DFT results

formula	space group	theory	formation energy [eV/atom]
Au2AgIn2Sn	P-4m2	r2SCAN+SOC	-0.2
Ti2MoZn	Fm-3m	DFT-LDA	-0.2